Calculated properties

Formula  Space group  Case  Theory  Remark  Result  observed
chalcopyrite GaCuTe₂  -  silver substituting for copper, 25% Ag-doped  hybrid DFT (HSE06)  -  computed largest energy gap near the Fermi level 1.228 eV; computed E_gap (HOMO-LUMO) 1.228 eV  undoped GaCuTe2 (chalcopyrite, I-42d): band gap 1.23 eV
Si  Ia-3  Ga substituting for Si, 1 in 64  DFT (r2SCAN)  doubtful  total spin magnetic moment of the cell 0.465 Bohr magnetons; largest local magnetic moment (spin contribution) 0.055 Bohr magnetons  -
cadmium mercury zinc sulfide (CdHgZn₃S₅)  Pm  -  M06-SX  doubtful: it includes the strain energy of another functional's geometry  excess enthalpy over a mechanical mixture of R3m Hg₂Zn₃S₅ and R3m Cd₂Zn₃S₅ -0.521 meV/atom  -
strontium palladium bismuth antimonide (Sr₃Pd₄Bi₂Sb₂)  P3̄m1  -  MS1  -  average DOS within approximately ±0.4 eV of the Fermi level 0.333 states/eV per atom  -